We ran HSE06 hybrid DFT on Bi_Te (site 1 of 2) in Ge6S3SeTe2 (P1, triclinic) (1 out of 4) and found that its calculated width of the largest electronic gap close to EF is 0.400 eV and its calculated energy of the lowest unoccupied state relative to the highest occupied state is 0.000 eV. When In6AlN7 (R3m, rhombohedral) is calculated with DFT-LDA, the calculated energy of the lowest unoccupied state relative to the highest occupied state is 0.000 eV. When neutral V_Ga (site 2 of 3) in Ga3As2Sb (P-4m2, tetragonal) (24-atom simulation cell, with respect to the elemental phases) is calculated with r2SCAN meta-GGA, the energy of formation is 2.75 eV. When Pt_Au in L11-ordered AuCu (1 out of 16) is calculated with r2SCAN+rVV10, the ΔE_sub is -0.35 eV. When the (010) surface of Rb3LuF6 (C2/m) (13.1 Å film) is calculated with HISS, the calculated electronic band gap is 8.17 eV. When neutral V_Mg (site 2 of 3) in Mg5HfAg4 (P4/mmm, tetragonal) (40-atom host supercell) is calculated with r2SCAN meta-GGA, the average nearest-neighbor outward relaxation at the defect site is -0.071 Å and the largest host-atom relaxation distance is 0.181 Å. We ran HSE12 on the (001) surface of ordered Sn0.5Ge0.5O2 (C2/m, monoclinic) (slab thickness = 22.3 Å) and found that its calculated minimum direct band gap is 4.612 eV. We ran HISS on the (110) surface of MgHN (Ama2) (5.3 Å film) (remark: doubtful: it includes the strain energy of another functional's geometry) and found that its γ_surf is 1.05 J m⁻². When neutral Cd_Mg in ordered Mg0.5Cd0.5S0.75Se0.25 (Cmmm, orthorhombic) (32-atom host supercell) is calculated with r2SCAN meta-GGA, the average nearest-neighbor outward relaxation at the defect site is 0.056 Å and the largest host-atom relaxation distance is 0.064 Å. We ran HSE06 hybrid DFT on Ag substituting for Mn (7-fold site) in MnSe (Pmm2) (1 in 12) (remark: doubtful: the moment doesn't fit the electron count, so bands are partly filled on this k-mesh) and found that its calculated width of the largest electronic gap close to EF is 1.314 eV, its calculated energy of the lowest unoccupied state relative to the highest occupied state is 0.000 eV, its M_tot per cell is 4.5 μB and its largest local spin magnetic moment μ_spin is 4.439 μB. Experimentally, undoped MnSe (NaCl type, Fm-3m) has a band gap of 2.5 eV. We ran r2SCAN meta-GGA on neutral V_Ga (9-fold site) in La2AgGa2 (C2/m, monoclinic) (30-atom host supercell) and found that its DOS within ~0.4 eV of EF is 0.762 states/eV per atom. When Si_Ga (site 2 of 4) in Sr3Ga8 (C2/m, monoclinic) (1 out of 24) is calculated with GGA-PBEsol, the ΔE_sub is -0.04 eV.